Simulation summary

r2SCAN+rVV10 run on Ge2HBr·2H2O (Cm) finished: total magnetic moment per atom = 0.00 Bohr magnetons per atom
r2SCAN+rVV10 run on Pb5TaHfTe (P4/nmm), wavelength: 633, thickness: 10 finished: minimum plasma energy over polarizations = 1.48 eV, reflectivity R(λ = 633 nm) = 61 %, −ε1/ε2 at 633 nm = 0.15, lightness L* = 84, a* = -1, b* = -1